Computed values

Task: estimate the SevenNet-l3i5 (machine-learned potential) result for trigonal Cu2ScGaO4 (P-3m1, #164) (remark: without LO-TO splitting).
Answer: top zone-centre optical mode 730 cm-1

Q: What does PBE+U give for orthorhombic SnSi3O8 (Cmmm, #65)?
A: The computed direct gap E_g,dir is 3.419 eV.

Task: estimate the PBEsol result for YSc4GaN6 (Cm) (+1% biaxial strain in the (100) plane, other dimensions held).
Answer: average electron effective mass 0.24 m0

Q: What does WC give for RbCdF3 (Pm-3m) (-0.75% biaxial strain in the (110) plane) (remark: doubtful)?
A: The harmonic mean of the directional hole effective masses is 0.962 m0.